Calculated properties

At the hybrid DFT (HSE06) level, CsGeOS₂Tl [C2/m, No. 12] shows a theoretical band gap of 3.45 eV.

At the r2SCAN+rVV10 level, C₁₀H₈AuCl₂N₃O₃ [C2/c, No. 15] shows an electrons per atom (filled shells, Au 5d) of 8.9, a band centre from the valence band top (filled shells, Au 5d) of -4.81 eV, an electrons per atom (filled shells, C 2p) of 2.6, a band centre from the valence band top (filled shells, C 2p) of -5.34 eV, an electrons per atom (filled shells, O 2p) of 4.5 and a band centre from the valence band top (filled shells, O 2p) of -2.89 eV.

At the DFT (r2SCAN) level, BaCaGa₂Si₂ [P6₃/mmc, No. 194] shows an absorption of a small sphere in water (400 to 700 nm) of 13 μm²/μm³ and an absorption of a small sphere in water (700 to 1350 nm) of 8.2 μm²/μm³.

According to DFT (r2SCAN), Ca₄InPt [C2/c, No. 15] has a mean Bader charge (Ca) of 1.23 e, a mean Bader charge (Pt) of -2.13 e and a mean Bader charge (In) of -2.78 e.

According to DFT (r2SCAN), cobalt diarsenide [Pnnm, No. 58] has a permittivity at 633 nm (ε1) of 20 and a permittivity at 633 nm (ε2) of 14.

According to DFT (r2SCAN), BaIn₁₁ [I4₁/amd, No. 141] has a formation energy of -0.16 eV/atom.

At the DFT (r2SCAN) level, InRh₅Y₆ [Immm, No. 71] shows a states at the Fermi level per eV per atom of its element (Y 4d) of 0.40, a states at the Fermi level per eV per atom of its element (Rh 4d) of 0.47, a states at the Fermi level per eV per atom of its element (In 5s) of 0.062 and a states at the Fermi level per eV per atom of its element (In 5p) of 0.48.

According to r2SCAN+rVV10, copper antimony ditelluride [R3̄m, No. 166] has a volume of 25.2 Å³/atom.

According to DFT (r2SCAN), BaMgMnS₃ [Cmcm, No. 63] has a bulk modulus of 50 GPa.

At the r2SCAN with spin–orbit coupling level, Cs₂InNaP₂ [Ibam, No. 72] shows a valence spin splitting of 0.00 meV, a valence spin splitting coefficient α of 0.00 eV Å, a conduction spin splitting of 0.00 meV and a conduction spin splitting coefficient α of 0.00 eV Å.

According to DFT (r2SCAN), Pd12CuGa3 [P4/mmm] has a states at the Fermi level of 0.82 per eV per atom.

According to r2SCAN+rVV10, CaCl2 [Pbcn] has a formation energy of -2.80 eV/atom. Measurements on CaCl2 (deformed rutile, Pnnm) find a formation enthalpy of -796 kJ/mol, or -2.75 eV/atom (298 K).